Crystal	System	Functional	Strain energy [meV atom⁻¹]	Average of the two in-plane principal stresses (tension taken as positive) [GPa]
gamma-TaNO	-0.8% equibiaxial strain in (001)	r2SCAN	2.688	-4.031
rhombohedral BiBa$_2$SbO$_6$	-2% equibiaxial strain in (0001)	PBEsol+D3(BJ)	8.864	-4.537